First-principles data

Crystal; Space group; System; Functional; Remark; Result
zincblende SiGe; -; H_i^{0}, 54-atom cell; r²SCAN; doubtful: the moment doesn't fit the electron count, so bands are partly filled on this k-mesh; "total spin magnetic moment of the cell 0.615 μB; maximum local spin moment 0.016 μB"
zincblende GaAs; -; Vac_Ga^{0}, 32-atom cell; r²SCAN; doubtful: the moment doesn't fit the electron count, so bands are partly filled on this k-mesh; "total spin magnetic moment of the cell 1.889 μB; maximum local spin moment 0.168 μB"
Hf1 O4 Zr1; P-4m2; Vac_Hf^{0}, 24-atom cell; r²SCAN+rVV10; -; "total spin magnetic moment of the cell 4 μB; maximum local spin moment 0.658 μB"
Ge1 N4 Si2; Cc; Vac_N^{0} (site 3 of 4), 28-atom cell; DFT-LDA; doubtful: the moment doesn't fit the electron count, so bands are partly filled on this k-mesh; "total spin magnetic moment of the cell 0.845 μB; maximum local spin moment 0.154 μB"
CuAu-ordered AlGaN2; P-4m2; neutral N interstitial, 32-atom cell; PBE+D3(BJ); -; "total spin magnetic moment of the cell 1 μB; maximum local spin moment 0.522 μB"
Nb1 O5 Ta1; Pmm2; O_i^{0}, 28-atom cell; GGA-PBEsol; -; "total spin magnetic moment of the cell 2 μB; maximum local spin moment 1.367 μB"
Br1 Cl2 Li3; C2/m; Te_Br, 1 in 5; AM05; -; "total spin magnetic moment of the cell 0.998 μB; maximum local spin moment 0.390 μB"
ilmenite-type MnSnO3; -; Vac_O^{0}, 40-atom cell; r²SCAN; -; "total spin magnetic moment of the cell 0.000 μB; maximum local spin moment 4.168 μB"
Al1 P1; I-4m2; Pb_Al, under -0.8% of biaxial strain in the (001) plane, 6.25% Pb; GGA-PBE; -; "total spin magnetic moment of the cell 0.926 μB; maximum local spin moment 0.094 μB"
In3 N7 Sc4; C2/m; Vac_Sc^{0} (site 1 of 2), 42-atom cell; GGA-PBEsol; doubtful; total spin magnetic moment of the cell 1.001 μB
HfZrSi2O8; I-4; neutral Si vacancy (site 2 of 2), 60-atom cell; PW91; -; "total spin magnetic moment of the cell 4 μB; maximum local spin moment 0.721 μB"
As2 K1 Mg2 Na1; P4mm; Vac_Mg^{0}, 24-atom cell; GGA-PBE; doubtful; "total spin magnetic moment of the cell 0.222 μB; maximum local spin moment 0.076 μB"
As2 Ga2 In1 P1; P3m1; Si_Ga (next to 1 As and 3 P), 1 in 8; r²SCAN; doubtful; "total spin magnetic moment of the cell 0.314 μB; maximum local spin moment 0.040 μB"
O2 Si1; Ima2; N_O (site 3 of 3), 12.5% N; GGA-PBE; -; "total spin magnetic moment of the cell 1 μB; maximum local spin moment 0.533 μB"
H6 Mg2 Os1; Fm-3m; Sc_Mg, 1 in 8; vdW-DF-C09; doubtful; "total spin magnetic moment of the cell 0.333 μB; maximum local spin moment 0.102 μB"
Mo1 S2 Se2 W1; P3m1; Bi_Se (next to 3 W), 1 in 8; HSE; doubtful; "total spin magnetic moment of the cell 0.500 μB; maximum local spin moment 0.092 μB"
Al1 O3 Sc1; Cm; Ti_Sc (4-fold site), 16.7% Ti; GGA-PBEsol; -; "total spin magnetic moment of the cell 0.999 μB; maximum local spin moment 0.535 μB"
O3 Si1 Zn1; R32; Ga_Si, 1 in 8; vdW-DF-C09; doubtful; "total spin magnetic moment of the cell 0.007 μB; maximum local spin moment 0.001 μB"
Hf3 O8 Zr1; I-42m; H_i^{0}, 24-atom cell; r²SCAN; doubtful; "total spin magnetic moment of the cell 0.309 μB; maximum local spin moment 0.030 μB"
Cd1 Mg6 O8 Zn1; P4/mmm; Vac_Mg^{0} (site 1 of 3), 32-atom cell; PW91; doubtful: the moment doesn't fit the electron count, so bands are partly filled on this k-mesh; "total spin magnetic moment of the cell 1.46 μB; maximum local spin moment 0.143 μB"
Ge1 Si14 Sn1; P-42m; Ga_Si (site 5 of 5), 1 in 28; RPBE; doubtful; "total spin magnetic moment of the cell 0.256 μB; maximum local spin moment 0.019 μB"
Al1 Co1 Ni1; P3m1; Ni_Co^{0}, 27-atom cell; GGA-PBEsol; doubtful; total spin magnetic moment of the cell 8.932 μB
Ge3 N8 Si3; R3; C_N (next to 2 Ge and 1 Si), 1 in 16; GGA-PBE; -; "total spin magnetic moment of the cell 1 μB; maximum local spin moment 0.819 μB"
Si5 Sn1; P2/m; O_i^{0}, 24-atom cell; GGA-PBE; -; "total spin magnetic moment of the cell 0.001 μB; maximum local spin moment 0.000 μB"
Ge1 N2 O1 Si1; Cm; Vac_Si^{0}, under -2.25% of biaxial strain in the (100) plane (on the ordered crystal's own axes), 30-atom cell; LAK; -; "total spin magnetic moment of the cell 4 μB; maximum local spin moment 0.760 μB"
3R-CuInO2; -; Vac_In^{0}, 28-atom cell; r²SCAN+D3(BJ); -; "total spin magnetic moment of the cell 3.001 μB; maximum local spin moment 0.330 μB"
ScAlN2; P3m1; neutral Cu interstitial, 36-atom cell; GGA-PBEsol; doubtful; "total spin magnetic moment of the cell 0.321 μB; maximum local spin moment 0.052 μB"
K2 Nb1 O6 Ta1; Pm; Vac_O^{0} (site 5 of 5), 30-atom cell; GGA-PBE; doubtful: the moment doesn't fit the electron count, so bands are partly filled on this k-mesh; "total spin magnetic moment of the cell 0.667 μB; maximum local spin moment 0.165 μB"
beta-Ge3N4; -; Vac_Ge^{0}, 28-atom cell; DFT-LDA; -; "total spin magnetic moment of the cell 4 μB; maximum local spin moment 0.344 μB"
InGaAl2Se6; P1; Ti substituting for Al (site 1 of 2), 16.7% Ti; mBJ; -; "total spin magnetic moment of the cell 1 μB; maximum local spin moment 0.814 μB"
N2 Sc1 Y1; C2/m; C_N (next to 3 Sc and 3 Y), 8.33% C; LAK; doubtful: the moment doesn't fit the electron count, so bands are partly filled on this k-mesh; "total spin magnetic moment of the cell 0.865 μB; maximum local spin moment 0.246 μB"
MoO3-II; P21/m; N substituting for O (2-fold site), 4.17% N; rev-vdW-DF2; -; "total spin magnetic moment of the cell 1 μB; maximum local spin moment 0.497 μB"